GW (G0W0 from r²SCAN) run on KLiSO4 (P63) finished: calculated band gap = 9.14 eV
r²SCAN run on LaMn4Sn2 (P42/mnm) finished: ΔH_f = -0.32 eV per atom